CoAl(110) on ZrO2(110) (polar orthorhombic hafnia structure) by r²SCAN+rVV10 (remark: this method failed a lab check: a work of adhesion's change between two substrates) => separation work 1.89 J/m2, work of adhesion (capped at twice the metal surface energy) 1.89 J/m2, Young–Dupré contact angle 107 °
1L-SnS2 on a MoSi2(110) electrode by r²SCAN+rVV10 (remark: the sheet didn't stay whole) => unrelaxed separation energy per unit area 2.200 J/m2, vertical separation dz at the interface 2.364 Å, work function Φ of the contact 4.107 eV, shift of the vacuum level caused by the 2D overlayer 1.073 eV
orthorhombic Sc2Te3(001) with a fcc Al(110) overlayer by r²SCAN+rVV10 with HSE06 band edges (remark: this method failed a lab check: a barrier's change between two metals on one substrate) => n-type barrier height 0.17 eV, p-type barrier height 0.16 eV
a-Al2O3 with a largely disordered Zn3Zr overlayer, with 4.5 O/nm² at the interface by r²SCAN (remark: a learned potential made the glass) => electrode work function (WF) after interface cleavage 4.093 eV